formula & symmetry & functional & result \\
\hline
Mg2In3CrS8 & R-3m, no. 166 & r2SCAN & mean Cr spin moment together with the spin it induces in its surroundings 3 Bohr magnetons \\
Co2HfIn & P4/mmm, no. 123 & r2SCAN with spin–orbit coupling & MAE per unit volume -1.10 MJ/m³; magnetocrystalline energy -0.22 meV per magnetic atom \\
Pd8AuSi2 & Immm, no. 71 & r2SCAN & average imaginary part of the interband relative permittivity (800–2500 nm) 46 \\
EuBr3·6H2O & P2/c, no. 13 & r2SCAN+rVV10 shifted to the HSE06 gap & calculated blueshift of the absorption onset from the bandgap 0.02 eV; direct-transition absorption onset at α = 10 × 10⁴ cm⁻¹ 2.36 eV; direct-transition absorption coefficient α(589 nm) 0.00 per μm; ideal solar cell efficiency for a 0.5 μm thick absorber with direct absorption only 17.4 % \\
Ca2MgSn3Te6 & C2/m, no. 12 & r2SCAN+rVV10 & elastic modulus c44 45.0 GPa; elastic modulus c55 20.7 GPa; elastic modulus c66 17.4 GPa; elastic modulus c15 11.9 GPa; elastic modulus c25 -5.9 GPa; elastic modulus c35 -6.1 GPa \\
Ag2TiI6O18 & R-3, no. 148 & r2SCAN & occupation n_4d per Ag atom 9.9; centre of gravity of the occupied Ag 4d states with respect to the top of the valence band -0.58 eV; occupation n_3d per Ti atom 1.9; centre of gravity of the occupied Ti 3d states with respect to the top of the valence band -3.79 eV; occupation n_5p per I atom 2.2; centre of gravity of the occupied I 5p states with respect to the top of the valence band -5.49 eV \\
RbPtO2 & Cmcm, no. 63 & r2SCAN shifted to the HSE06 gap & refractive index n_a at 589 nm 1.68; n (E ∥ b, λ = 589 nm) 2.02; refractive index along the c axis at 589 nm 1.37 \\
DyAl2Si2 & P-3m1, no. 164 & r2SCAN & elastic modulus c11 142 GPa; elastic modulus c12 52.9 GPa; elastic modulus c13 58.1 GPa; elastic modulus c33 142 GPa; elastic modulus c44 59.6 GPa; elastic modulus c14 16.9 GPa \\
MgGaF5 & Immm, no. 71 & r2SCAN & occupation n_4s per Ga atom 0.4; centre of gravity of the occupied Ga 4s states with respect to the top of the valence band -5.60 eV; occupation n_4p per Ga atom 0.5; centre of gravity of the occupied Ga 4p states with respect to the top of the valence band -3.26 eV; occupation n_2p per F atom 5.7; centre of gravity of the occupied F 2p states with respect to the top of the valence band -1.67 eV \\
3R-WS2 & R3m & r2SCAN+rVV10 & occupation n_5d per W atom 4.9; centre of gravity of the occupied W 5d states with respect to the top of the valence band -4.01 eV; occupation n_3p per S atom 4.3; centre of gravity of the occupied S 3p states with respect to the top of the valence band -4.27 eV \\
LaMnCo2 & R-3m, no. 166 & r2SCAN & magnetic moment 0.00 μB per atom \\
Ac2NiCoO6 & R-3, no. 148 & r2SCAN+U & ΔE_hull 0.0 meV atom⁻¹; density 9.26 g/cm3; formation energy with SOC -2.520 eV per atom \\
Y3PtIn3Ge2 & P-62m, no. 189 & r2SCAN & electric field gradient V_zz at Y 0.95 ×10²¹ V/m²; electric field gradient asymmetry η at the yttrium nucleus 0.42; electric field gradient V_zz at In -11.0 ×10²¹ V/m²; electric field gradient asymmetry η at the indium nucleus 0.12; In quadrupolar coupling magnitude 206 MHz; highest In NQR frequency 34.3 MHz \\
Pb4AlSb3O13 & R3m, no. 160 & r2SCAN & occupation n_5s per Sb atom 0.7; centre of gravity of the occupied Sb 5s states with respect to the top of the valence band -8.64 eV; occupation n_5p per Sb atom 1.1; centre of gravity of the occupied Sb 5p states with respect to the top of the valence band -5.23 eV; occupation n_2p per O atom 5.0; centre of gravity of the occupied O 2p states with respect to the top of the valence band -2.82 eV \\
LaGa2Al & Cmcm & r2SCAN & perceptual lightness L* 84; redness (a*) 1; color parameter b* 4; chroma in the CIE L*a*b* colour space 4 \\
isokite (CaMg(PO4)F) & - & r2SCAN & ratio of bulk to shear moduli (K/G) 2.22; longitudinal speed of sound 7.10 km s⁻¹; transverse sound velocity 3.77 km s⁻¹; v_m 4.21 km s⁻¹; Debye temperature θ_D 558 K; glass limit of κ_lat 1.6 W/(m·K) \\